compound & system & functional & remark & thermodynamic threshold (T = 0 K) [eV] \\
\hline
gas-phase dissociative electron attachment e⁻ + Mg(SiMe3)Cl → MgCl⁻ + SiMe3 & - & ωB97M-V//ωB97X-D3(BJ) & not checked against measurements & 0.91 \\
gas-phase dissociative ionization e⁻ + CoFCl(tmeda) → CoFCl⁺ + tmeda + 2 e⁻ & tmeda: tetramethylethylenediamine & ωB97M-V//ωB97X-D3(BJ) & not checked against measurements & 13.22 \\
gas-phase dissociative ionization e⁻ + AlMe(NMe2) → AlMe + NMe2⁺ (rearranged) + 2 e⁻ & - & ωB97M-V//ωB97X-D3(BJ) & not checked against measurements & 7.97 \\
gas-phase dissociative electron attachment e⁻ + Ti(GeH3)(NMe2)3 → Ti(GeH3)(NMe2)2 + NMe2⁻ & - & PBE0-D3(BJ)//ωB97X-D3(BJ) & not checked against measurements & 3.05 \\
the gas-phase ion-pair formation e⁻ + Ti(NMe2)2 → Ti(NMe2)⁻ + NMe2⁺ (rearranged) + e⁻ & - & ωB97M-V//ωB97X-D3(BJ) & not checked against measurements & 8.44 \\
the gas-phase dissociative ionization e⁻ + FeCpEt(CO)2 → FeCp(CO)2⁺ + C2H5 + 2 e⁻ & - & PBE0-D3(BJ)//ωB97X-D3(BJ) & not checked against measurements & 8.52 \\
gas-phase ion-pair formation e⁻ + SiMe3(iBu) → SiMe2(iBu)⁺ + CH3⁻ + e⁻ & - & CCSD(T)//ωB97X-D3(BJ) & not checked against measurements & 9.86 \\
gas-phase dissociative ionization e⁻ + In(OH)(Me-amd)2 → In(Me-amd)2 + OH⁺ + 2 e⁻ & Me-amd: N,N'-dimethylacetamidinato & B2GP-PLYP-D3(BJ)//ωB97X-D3(BJ) & not checked against measurements & 16.86 \\
gas-phase ion-pair formation e⁻ + TiCl3(dmae) → TiCl2(dmae)⁺ + Cl⁻ + e⁻ & dmae: 2-dimethylaminoethoxo & PBE0-D3(BJ)//ωB97X-D3(BJ) & not checked against measurements & 6.63 \\
the gas-phase dissociative electron attachment e⁻ + V(O)Et3 → VEt3⁻ (rearranged) + O & - & PBE0-D3(BJ)//ωB97X-D3(BJ) & not checked against measurements & 5.45 \\
gas-phase dissociative electron attachment e⁻ + BMe2(dmae) → BMe2⁻ + dmae & dmae: 2-dimethylaminoethoxo & PBE0-D3(BJ)//ωB97X-D3(BJ) & not checked against measurements & 5.71 \\
the gas-phase dissociative ionization e⁻ + Ru(OMe)3 → Ru(OMe)2 + OCH3⁺ (rearranged) + 2 e⁻ & - & CCSD(T)//ωB97X-D3(BJ) & not checked against measurements & 10.05 \\
gas-phase dissociative ionization e⁻ + YEt2(OH) → YEt(OH)⁺ (rearranged) + C2H5 + 2 e⁻ & - & ωB97M-V//ωB97X-D3(BJ) & not checked against measurements & 8.02 \\
gas-phase dissociative electron attachment e⁻ + W(CO)5(SMe2) → W(CO)4(SMe2)⁻ + CO & - & B2GP-PLYP-D3(BJ)//ωB97X-D3(BJ) & not checked against measurements & 0.50 \\
gas-phase dissociative electron attachment e⁻ + Mo(CO)5(py) → Mo(CO)4(py)⁻ + CO & py: pyridine & B2GP-PLYP-D3(BJ)//ωB97X-D3(BJ) & not checked against measurements & 0.48 \\
gas-phase dissociative ionization e⁻ + CoCp(CO)(OH2) → Co(CO)(OH2) + Cp⁺ + 2 e⁻ & - & r2SCAN-D4//ωB97X-D3(BJ) & not checked against measurements; a ground state's spin is unsure & 11.13 \\
gas-phase ion-pair formation e⁻ + InCl2(hmds) → InCl2⁻ + hmds⁺ (rearranged) + e⁻ & hmds: bis(trimethylsilyl)amido & PBE0-D3(BJ)//ωB97X-D3(BJ) & not checked against measurements & 5.59 \\
gas-phase dissociative electron attachment e⁻ + MnCp(CO)(PF3) → MnCp(PF3)⁻ + CO & - & r2SCAN-D4//ωB97X-D3(BJ) & not checked against measurements; a ground state's spin is unsure & 0.58 \\
the gas-phase dissociative ionization e⁻ + ZnH(NMe2) → ZnH + NMe2⁺ (rearranged) + 2 e⁻ & - & PBE0-D3(BJ)//ωB97X-D3(BJ) & not checked against measurements & 8.68 \\
gas-phase dissociative ionization of ScCl3(py) forming atomic Cl⁺ and the neutral pyridine adduct ScCl2(py) plus 2 e⁻ & py: pyridine & r2SCAN-D4//ωB97X-D3(BJ) & not checked against measurements & 18.33 \\
gas-phase dissociative electron attachment e⁻ + Cu(allyl)2 → Cu(allyl)⁻ + allyl & - & B2GP-PLYP-D3(BJ)//ωB97X-D3(BJ) & not checked against measurements & 0.85 \\
gas-phase ion-pair formation e⁻ + SiMe3(hfac) → SiMe2(hfac)⁺ + CH3⁻ + e⁻ & hfac: hexafluoroacetylacetonato & r2SCAN-D4//ωB97X-D3(BJ) & not checked against measurements & 8.45 \\
the gas-phase dissociative electron attachment e⁻ + B(CH2tBu)Cl2 → B(CH2tBu)Cl + Cl⁻ & - & CCSD(T)//ωB97X-D3(BJ) & not checked against measurements & 1.59 \\
gas-phase dissociative electron attachment e⁻ + SbCl2(NHtBu) → SbCl(NHtBu) + Cl⁻ & - & PBE0-D3(BJ)//ωB97X-D3(BJ) & not checked against measurements & -0.03 \\
gas-phase dissociative electron attachment e⁻ + GeCl3(OMe) → GeCl2(OMe) + Cl⁻ & - & CCSD(T)//ωB97X-D3(BJ) & not checked against measurements & 0.42 \\
gas-phase dissociative ionization e⁻ + TiCl3(hfac) → TiCl2(hfac)⁺ + Cl + 2 e⁻ & hfac: hexafluoroacetylacetonato & ωB97M-V//ωB97X-D3(BJ) & not checked against measurements & 10.85 \\
gas-phase dissociative ionization e⁻ + Y(NMe2)3 → Y(NMe2)2 + NMe2⁺ (rearranged) + 2 e⁻ & - & B2GP-PLYP-D3(BJ)//ωB97X-D3(BJ) & not checked against measurements & 9.27 \\
gas-phase dissociative ionization e⁻ + Sn(allyl)Cl3 → Sn(allyl)Cl2 + Cl⁺ + 2 e⁻ & - & CCSD(T)//ωB97X-D3(BJ) & not checked against measurements & 16.59 \\
gas-phase dissociative ionization e⁻ + MnCp(CO)(NH3) → MnCp(CO)⁺ + NH3 + 2 e⁻ & - & B2GP-PLYP-D3(BJ)//ωB97X-D3(BJ) & not checked against measurements; a ground state's spin is unsure; spin-contaminated & 6.30 \\
gas-phase dissociative ionization e⁻ + TeMe(OSiMe3) → TeMe⁺ + OSiMe3 + 2 e⁻ & - & PBE0-D3(BJ)//ωB97X-D3(BJ) & not checked against measurements & 10.98 \\
gas-phase dissociative ionization e⁻ + Sb(OH)(OiPr)2 → Sb(OiPr)2 + OH⁺ + 2 e⁻ & - & ωB97M-V//ωB97X-D3(BJ) & not checked against measurements & 16.80 \\
gas-phase dissociative ionization e⁻ + BMe2(NiPr2) → BMe2 + NiPr2⁺ (rearranged) + 2 e⁻ & - & B2GP-PLYP-D3(BJ)//ωB97X-D3(BJ) & not checked against measurements & 9.65 \\